r2SCAN+rVV10//rev-vdW-DF2 run on reaction Cu(hfac)(vtms)* → Cu(CF3C(O)CC(CF3)O)(vtms)* + H* on Al/Cu-terminated η2-CuAl(001) (axes b < c < a), hfac: hexafluoroacetylacetonate, vtms: vinyltrimethylsilane, SiC5H12 (remark: the same calculation in rev-vdW-DF2 missed its lab check; the barrier may be too low, as DFT didn't follow the whole path; a much lower path may exist; it probably has a faster way to split) finished: activation energy from the adsorbed reactant = 2.04 eV, energy of the activated complex relative to the reactant in the gas phase = -1.94 eV
r2SCAN+rVV10//rev-vdW-DF2 run on surface reaction H₂O_ads → OH_ads + H_ads on Ir(211) with 1.8 × 10¹⁴ cm⁻² of preadsorbed CH₂CHCH₂, periodic surface cell of 1.09 square nanometres (remark: the same calculation in rev-vdW-DF2 missed its lab check on clean surfaces' barriers) finished: activation energy from the adsorbed reactant = 0.57 eV, Ea,rev (from separately adsorbed products) = 1.38 eV, coverage-induced shift of the transition-state energy from its clean-surface value, both relative to the gas phase = 0.05 eV
rev-vdW-DF2 run on Cl transfer to the surface (SiCl₄* → SiCl₃* + Cl*) on the Si-terminated Mo₃Si(110) slab with a preadsorbed I layer of 5.9 atoms nm⁻², periodic surface cell of 1.35 square nanometres (remark: this method missed its lab check on clean surfaces' barriers; the layer rearranges into a higher form than its reference, and a lower one may exist; DFT didn't follow the whole path) finished: activation energy from the adsorbed reactant = 2.60 eV, energy of the activated complex relative to the reactant in the gas phase = 2.29 eV
optB88-vdW//rev-vdW-DF2 run on SiI₃OCH(CH₃)₂(ads) → CH₃CH(CH₃)O(ads) + SiI₃(ads) on C54-TiSi₂(131), Si/Ti-terminated, Miller indices referred to axes a < b < c (remark: the same calculation in rev-vdW-DF2 missed its lab check; an adsorbate has partly split; it probably has a faster way to split) finished: activation energy from the adsorbed reactant = 0.50 eV
RPBE//rev-vdW-DF2 run on CH₃CH₂OH* dissociating to CH₂CH₂OH* + H* on Ru(0001) at 3.1 Me-amd/nm², 1.59 nm² cell, Me-amd: N,N'-dimethylacetamidinate (remark: the reactant is unbound in this method, so this means little) finished: activation energy from the adsorbed reactant = 1.82 eV
rev-vdW-DF2 run on surface reaction Si₂H₆* → SiH₃SiH₂* + H* on CoSi (100), Co/Si-terminated, carrying 1.9 Cp per nm² beforehand, periodic surface cell of 1.56 square nanometres (remark: this method missed its lab check on clean surfaces' barriers; it may split as it lands) finished: activation energy from the adsorbed reactant = 0.18 eV
r2SCAN+rVV10//rev-vdW-DF2 run on carbon-depositing step CCO* → CO* + C* on the (100) face of rhodium (remark: the same calculation in rev-vdW-DF2 missed its lab check) finished: activation energy from the adsorbed reactant = 0.38 eV
optB88-vdW//rev-vdW-DF2 run on reaction Ru(C6H6)(chd)* → Ru(cyclo[CH2CHCHCHCHCH])(C6H6)* + H* on Al/Ru-terminated RuAl(110), chd: 1,3-cyclohexadiene (remark: the same calculation in rev-vdW-DF2 missed its lab check; the barrier may be too low, as DFT didn't follow the whole path) finished: activation energy from the adsorbed reactant = 0.59 eV, energy of the activated complex relative to the reactant in the gas phase = -0.50 eV
RPBE//rev-vdW-DF2 run on elementary step NbCl₅* → NbCl₄* + Cl* on the Cl-precovered (7.8 per nm²) Si-terminated NbSi₂(101̄2) surface, periodic surface cell of 1.53 square nanometres (remark: the surface itself rearranges; the layer has a lower arrangement that the search missed; the saddle has no imaginary mode on a rigid slab; the layer rearranges into a higher form than its reference, and a lower one may exist; the reactant is unbound in this method, so this means little) finished: activation energy from the adsorbed reactant = 4.91 eV
optB88-vdW//rev-vdW-DF2 run on reaction Al(N(CH3)2)2(acac)* → Al(N(CH3)2)2* + acac* on Al-terminated Ni2Al3(10-11), acac: acetylacetonate (remark: the same calculation in rev-vdW-DF2 missed its lab check; the saddle has no imaginary mode on a rigid slab) finished: activation energy from the adsorbed reactant = 0.97 eV, energy of the activated complex relative to the reactant in the gas phase = -2.76 eV
rev-vdW-DF2 run on reaction CH3* → CH2* + H* on Si-terminated IrSi(011) (axes b < a < c) precovered with 8.9 CH3 per nm², periodic surface cell of 1.57 square nanometres (remark: this method missed its lab check on clean surfaces' barriers; the layer has a lower arrangement that the search missed) finished: activation energy from the adsorbed reactant = 0.45 eV, Ea,rev (from separately adsorbed products) = 0.99 eV, coverage-induced shift of the transition-state energy from its clean-surface value, both relative to the gas phase = 0.59 eV
RPBE//rev-vdW-DF2 run on fragmentation of surface-bound Mo(NH₃)I₂ into surface-bound MoI₂ and NH₃ on the (001) face of beta-Mo₂N terminated by molybdenum and nitrogen (remark: the barrier may be far too high, as the path may not begin at the reactant's lowest pose) finished: activation energy from the adsorbed reactant = 0.67 eV